{"formula": "Mo3Ir", "sg": "Pm-3n", "case": "+2% uniaxial strain along [111]", "xc": "TPSS", "density of states within about 0.2 eV of the Fermi level [states/eV per atom]": 1.155}
{"formula": "orthorhombic WPd2", "sg": "Immm", "xc": "r2SCAN+rVV10+SOC", "density of states within about 0.2 eV of the Fermi level [states/eV per atom]": 0.528, "mean Fermi velocity [10⁵ m/s]": 5.203}
{"formula": "tetragonal BaHfRuAs2", "sg": "I-4m2", "xc": "mBEEF", "density of states within about 0.2 eV of the Fermi level [states/eV per atom]": 0.484}
{"formula": "Sc2GeSe", "sg": "P63/mmc", "case": "on the lattice of Sc2GeTe", "xc": "r2SCAN+SOC", "density of states within about 0.2 eV of the Fermi level [states/eV per atom]": 0.131}